Simulation summary

compound & case & method & remark & lower end of the estimated range of log10 of the TiN(100) versus SiO2 uptake-rate ratio at 250 °C & upper-bound log10 uptake-rate ratio TiN(100)/SiO2 at 250 °C \\
\hline
clean TiN(100) vs. a-SiO2 with 4.1 OH/nm² & initial uptake of (2,4-dimethylpentadienyl)(ethylcyclopentadienyl)ruthenium after the inhibitor (dimethylamino)trimethylsilane (100 Pa; a layer with a one-molecule gap in each cell wherever it stays), precursor partial pressure 10 Pa & transition-state theory on optB88-vdW//r²SCAN+rVV10 (no better than guessing on published processes) & r2SCAN+rVV10 missed its lab check on sticking probabilities; first steps on ideal surfaces, not a film's selectivity; one patch of a glass that a learned potential made; the limits are for a further step that takes 1 s or no time; the slab has a lower form; this approach missed its lab check on selectivity; uptake on SiO2 is rough; uptake on TiN(100) may be too high & 6.7 & 8.5 \\